Calculated properties

compound  space group  case  functional  remark  result
O⁻ production by DEA to gas-phase CoO(OH) with Co(OH) as the neutral fragment  -  -  r²SCAN-D4//ωB97X-D3(BJ)  not checked against measurements  thermochemical reaction threshold ΔE(0 K) 3.46 eV
amorphous In-Ga-Zn oxide (In:Ga:Zn = 4:2:3)  -  O atom (bonded to 3 In; 3.03 Å from the defect) at interstitial H (charge -1; as H on metal; nearest metals Zn at 1.6 Å, In at 2.1 Å, In at 2.9 Å, In at 3.0 Å and In at 3.1 Å)  HSE06 on r²SCAN geometries  such values missed their lab check; a learned potential made the glass; usually not the lowest form at this charge  electric quadrupole coupling constant C_Q of the O-17 nucleus 3.85 MHz
gas-phase reaction BH2Me → BH + CH4  -  -  PBE0-D3(BJ)  -  modulus of the imaginary harmonic frequency of the transition structure 933 cm^-1; r‡(B···H), breaking 1.293 Å; r‡(B···C), breaking 2.043 Å; interatomic distance between carbon and hydrogen in the transition state, for the bond that forms 1.312 Å
ring opening of adsorbed cyclo[C(CH$_{2}$CH$_{3}$)(O)CHCHCHCHCH] to CH$_{3}$CH$_{2}$C(O)CHCHCHCHCH* on Mo(110)  -  -  RPBE//rev-vdW-DF2  -  forward barrier E$_{a}$,fwd, referenced to the adsorbed reactant 0.51 eV
reaction Ti(CH3CH(CH3)O)2* → Ti(CH3CH(CH3)O)* + CH3CH(CH3)O* on N/Ti-terminated TiN(100)  -  -  optB88-vdW//rev-vdW-DF2  this method puts whole depositions too far uphill  reaction energy for separately adsorbed reactants and products 1.84 eV
non-crystalline TiO$_{2}$ with 4.1 surface OH groups per square nanometer  -  MoO2Cl2 adsorbed on a full inhibitor layer of butylphosphonic acid (bound by BuPO3H2 + OH* → PC4H10O3* + H2O; 3.4 per nm²), supercell area of 1.46 nm²  transition-state theory on r²SCAN+rVV10  not checked against measurements; one patch of a glass that a learned potential made; with estimated vibrations  Arrhenius parameter E$_{a}$ of molecular desorption at 400 °C 0.65 eV; log10 of the pre-exponential factor for molecular desorption in s⁻¹ at 400 °C 17.9; log10 of the first-order rate constant for molecular desorption in s⁻¹ at 250 °C 11.6; log10 of the first-order rate constant for molecular desorption in s⁻¹ at 400 °C 13.0
gaseous CoClBr2  -  name: dibromochlorocobalt  ωB97M-V//ωB97X-D3(BJ)  the triplet is spin-contaminated, so the true gap may differ much  E$_{el}$(S = 1) − E$_{el}$(S = 2) 0.26 eV
gaseous In(OiPr)2  -  name: diisopropoxoindium  ωB97M-V//ωB97X-D3(BJ)  not checked against measurements  vertical ionization potential 7.82 eV; vertical electron affinity (VEA) 1.89 eV; electron affinity E(optimized neutral) − E(optimized anion) 2.63 eV; anion VDE 3.09 eV
gas-phase reaction HfCp2Cl2 + SiH(NH2)3 → HfHCp2Cl + SiCl(NH2)3  -  second reactant: a molecular model of a hydride on nitride; surface modeled: silicon nitride  transition-state theory with Eckart tunneling on r²SCAN-D4//ωB97X-D3(BJ)  not checked against measurements  log₁₀ of the rate coefficient in cm³ molecule⁻¹ s⁻¹ at 100 °C in the high-pressure limit -28.3; log₁₀ of the rate coefficient in cm³ molecule⁻¹ s⁻¹ at 200 °C in the high-pressure limit -25.8; log₁₀ of the rate coefficient in cm³ molecule⁻¹ s⁻¹ at 300 °C in the high-pressure limit -24.1; log₁₀ of the rate coefficient in cm³ molecule⁻¹ s⁻¹ at 400 °C in the high-pressure limit -23.0
initially bare Cu(110), after adsorbing 11.2 N per nm²  -  reaction N(g) → N(surface), 0.72 nm² cell  r²SCAN+rVV10  this method missed its lab check; a rebuilt layer, which a real surface needn't reach  ΔE$_{r}$ averaged over coverage from 0 to this value -4.28 eV
zincblende BN  -  point defect $\mathrm{O_{N}}$, +1 charge state, excluding phonon scattering by free carriers  PBEsol (partly with r²SCAN force constants) + T-matrix and Boltzmann transport  the same calculation in r2SCAN missed its lab check on dopants that give free carriers; the defect's scattering is probably a little low  lattice thermal conductivity (LTC) with 1 × 10^17 defects/cm^3 at T = 300 K 868 W/mK; phonon thermal conductivity at 300 K and a defect density of 1 × 10¹⁸ cm⁻³ 866 W/mK; phonon contribution to the thermal conductivity at 300 K with 1 × 10¹⁹ defects per cm³ 845 W/mK; lattice thermal conductivity at 300 K for a defect concentration of 1 × 10²⁰ cm⁻³ 708 W/mK; κ$_{L}$ at 300 K with 1 × 10²¹ defects/cm³ 420 W/mK
otherwise clean Ge(001)-2×1  -  reaction Cl* + H* → HCl(g) (recombinative desorption) at neighbouring atoms of two dimers in one row (Ge-Cl and Si-H), 2.56 nm² cell  r²SCAN+rVV10  -  ΔZPE of reaction (to separated products) -0.07 eV
pristine RuAl (110) facet  -  Cl atom (in Cl4Ta; bonded to Ta, and to Ru of the surface) of reacted TaCl5 (split into Cl4Ta (on Al and Ru) and Cl (on Al and Ru)), at a coverage of 1.00/nm²  RPBE ΔSCF on r²SCAN+rVV10 geometries  not checked against measurements; other products may be lower  chemical shift ΔE$_{b}$ of the Cl 2p3/2 photoelectron line against its mean position for the different Ta-bonded Cl atoms in TaCl$_{5}$ vapour, on adding the substrate's work function before adsorption -2.42 eV
a free-standing (011) film of 8 cation layers cut from polar orthorhombic (Pmn21) HfO2  -  indexed on a 3.4 × 5.1 × 3.8 Å cell, bare, faces named by its polarization as cut  r²SCAN+rVV10  not checked against measurements; the film left that phase as it relaxed, and what it became depends on the search; the phase may yet survive in DFT; a lower form may have been missed  mean cation q$_{Bader}$ (cation layer 7 from the +P face) 2.66 e; mean cation q$_{Bader}$ (cation layer 8 from the +P face) 2.63 e
reduced-density amorphous InGaZnO$_{4}$ (ρ = 5.53 g cm⁻³)  -  Zn atom (bonded to 4 O at 1.89 to 2.02 Å), undefected host, quenched structure no. 7  DFT-r2SCAN  such values missed their lab check; a learned potential made the glass  C_Q (e²qQ/h) of ⁶⁷Zn 30.4 MHz; quadrupolar asymmetry parameter η$_{Q}$ 0.52
Ru(0001)-p(2×2)-O (θ = 1/4, hcp sites)  -  C atom (bonded to O and 2 C; one of 2 alike) of intact adsorbed acetylacetone (enol), at a coverage of 0.99/nm²  RPBE ΔSCF on r²SCAN+rVV10 geometries  not checked against measurements  core-level C 1s binding-energy shift (relative to C bonded to O and 2 C in gaseous Hacac, 1.25, 1.43 and 1.50 Å from its heavy neighbours, after adding the adsorbate-free surface's work function) -1.90 eV
H⁻ production by DEA to gas-phase GaH$_{3}$(CO) with GaH$_{2}$(CO) as the neutral fragment  -  -  r²SCAN-D4//ωB97X-D3(BJ)  not checked against measurements  thermochemical reaction threshold ΔE(0 K) 2.22 eV
cyclo[CH(O)CH$_{2}$CH$_{2}$CHCHCH$_{2}$CH$_{2}$CH](ads) + O(ads) → cyclo[CCH$_{2}$CH$_{2}$CH(O)CHCH$_{2}$CH$_{2}$CH](ads) + OH(ads) on Rh(111)  -  -  optB88-vdW//rev-vdW-DF2  the same calculation in rev-vdW-DF2 missed its lab check  E$_{TS}$ − E$_{IS}$, with the reactants adsorbed separately as the initial state 1.16 eV
a free-standing (100) film of 6 cation layers cut from cubic (fluorite, Fm-3m) CeO2  -  with 1 H2O taken up on each face per 29 Å² cell  r²SCAN+rVV10  not checked against measurements  average Bader charge per cation in cation layer 1 from each surface, both sides averaged 2.37 e; average Bader charge per cation in cation layer 2 from each surface, both sides averaged 2.38 e; average Bader charge per cation in cation layer 3 from each surface, both sides averaged 2.38 e
ferroelectric Pca2_1 ZrO$_{2}$(111) film sandwiched between N-terminated WN(0001) electrodes under short-circuit conditions  -  6 cation planes thick, NiAs-type WN strained to fit the film, abrupt single-domain model, polarization counted from cubic fluorite, at the interface that the polarization points away from  r²SCAN+rVV10  not checked against measurements; an electrode reconstructed  areal density of Zr(film)–W(electrode) contacts 4.4 per nm²; min. contact length (film Zr to electrode W) 3.75 Å; mean separation of film Zr and electrode W atoms in contact across the interface 3.84 Å
CoSi  #198  free-standing (100) slab, 1.1 nm thick,, 20 atomic planes, top and bottom Co/Si-terminated and truncated 0.87 Å above the next Co/Si plane, ordered H adatoms on the top face at a coverage of 5.2 nm⁻², 300 K, in-plane transport along the better-conducting <100> axis  RPBE on rescaled r²SCAN geometries  not checked against measurements; functionals differ widely on its moments  width-normalized ballistic conductance at ΔE$_{F}$ = -0.2 eV 3.94 G₀/nm; width-normalized ballistic conductance at ΔE$_{F}$ = -0.1 eV 3.73 G₀/nm; width-normalized ballistic conductance at ΔE$_{F}$ = +0.1 eV 4.08 G₀/nm; width-normalized ballistic conductance at ΔE$_{F}$ = +0.2 eV 3.79 G₀/nm
a-Si$_{3}$N$_{4}$ slab terminated by NH$_{2}$ (4.3 nm⁻²) and NH (4.3 nm⁻²)  -  reaction N-H* + AlMe2(OiPr) → N-AlMe(OiPr)* + CH4 (AlMe2(OiPr) = isopropoxodimethylaluminium), supercell area of 1.16 nm²  r²SCAN+rVV10  one patch of a glass that a learned potential made; the slab has a lower form  H–C separation at the saddle point for the bond that forms 1.40 Å; Al–N separation at the saddle point for the bond that forms 1.84 Å; N–H separation at the saddle point for the bond that breaks 1.34 Å; Al–C separation at the saddle point for the bond that breaks 2.18 Å; lower limit on the imaginary-mode wavenumber at the TS 1136 cm^-1
the gas-phase reaction HfCl(NMe2)3 → HfCl(NMe2)2 + NMe2  -  -  CCSD(T)//PBE0-D3(BJ)  not checked against measurements  bond dissociation enthalpy, ΔH_298 408.5 kJ/mol
bare monoclinic ZrO2(-111)  -  Si atom (in ClH2Si; bonded to 2 H and Cl, and to O of the surface) of reacted SiH2Cl2 (split into ClH2Si (on O and Zr) and Cl (on Zr)), coverage 0.75 per nm²  PBEsol ΔSCF on r²SCAN+rVV10 geometries  its lab check passed, but had no case like this; other products may be lower  Si 2p3/2 XPS peak position on a binding-energy scale zeroed at the adsorbate-free surface's vacuum level and calibrated with one measured line 107.11 eV
RhSn$_{2}$  #140  r2SCAN-optimized geometry  DFT-HSE06  -  mean Fermi velocity v$_{F}$ 9.04 ×10⁵ m/s
Te-doped polar orthorhombic Hf$_{0.5}$Zr$_{0.5}$O$_{2}$ (Pca2₁) with Te on 3.12% of cation sites  -  unstressed, a single quasi-random Zr$_{16}$Hf$_{15}$TeO$_{64}$ supercell, uniform P reversal in which polar and spacer layers trade places  r²SCAN+rVV10  another path to the same state is lower  V/N$_{cation}$ at the transition state 36.18 Å^3; theoretical E$_{g}$ (at the transition state) 3.69 eV
magnesium- and silicon-codoped wurtzite AlN, with 16.7% and 16.7% of cation sites occupied, respectively  -  (0001) film, +2% epitaxial strain, one Al$_{32}$Mg$_{8}$Si$_{8}$N$_{48}$ SQS supercell, single-domain state  DFT-PBEsol  not checked against measurements  stiffness matrix element C11 314 GPa; stiffness matrix element C12 103 GPa; stiffness matrix element C13 102 GPa; stiffness matrix element C33 267 GPa; stiffness matrix element C44 110 GPa
Al(CH$_{3}$CH(CH$_{2}$)CH$_{3}$)2I adsorbed on the Al/Sc-terminated Al$_{3}$Sc(111) surface  -  -  rev-vdW-DF2  an adsorbate has partly split; some starts fell apart, so it may be short-lived  shortest bond between an Al atom of the adsorbate and an Al atom of the surface 2.67 Å; shortest adsorbate-to-substrate Al–Sc bond distance 2.98 Å; shortest adsorbate-to-substrate H–Sc bond distance 2.23 Å; shortest adsorbate-to-substrate I–Sc bond distance 2.95 Å; shortest adsorbate-to-substrate I–Al bond distance 3.02 Å; largest Al-C bond length inside the adsorbate 2.02 Å
reaction of [TiF$_{5}$(OH)]²⁻ with HF in water to give [TiF$_{6}$]²⁻ and H$_{2}$O  -  -  DLPNO-CCSD(T)/CBS//B3LYP-D4 plus ωB97M-V/SMD solvation with no outer waters  not checked against measurements, and ωB97M-V/SMD's mean absolute error on binding constants is 8.1 log units  log K at 25 °C 10.6
(101)-oriented α-cristobalite SiO$_{2}$ with 4.9 single surface silanol groups per square nanometer  -  etch step (*O)2ZrF2 + HF(g) + H2O(g) → (*O)ZrF3···*OH + H2O(g) (HF adding across the Zr-O back bond, with H2O as the proton's relay; once the site has reacted with 1 HF; Zr in place of the reacting Si atom; the site also has a dative bond to *OH), in-plane cell area of 1.63 nm²  HSE06-D3(BJ)//r²SCAN+rVV10  not checked against measurements; a lower adsorbed state, with the proton already passed, may exist  total adsorption energy of the two co-adsorbed reactants (negative for exothermic adsorption) -1.61 eV
ZrN  #225  Ag diffusion by exchange with a vacancy, substitutional on the N site, paired with V_N  PBEsol on r²SCAN geometries  not checked against measurements  binding energy of the solute–vacancy pair (positive values mean binding) 0.04 eV
Al,Nb-codoped polar orthorhombic ZrO$_{2}$ (Pca2₁) with 12.5% Al and 12.5% Nb on the cation sites  -  at zero stress, single quasirandom Zr$_{24}$Al$_{4}$Nb$_{4}$O$_{64}$ supercell without domain walls, tensor axes: 1 long axis, 3 along P (P = 0 in fluorite)  DFT (LDA)  not checked against measurements  stiffness matrix element C11 297 GPa; stiffness matrix element C22 358 GPa; stiffness matrix element C33 352 GPa; stiffness matrix element C23 121 GPa; stiffness matrix element C13 77 GPa; stiffness matrix element C12 113 GPa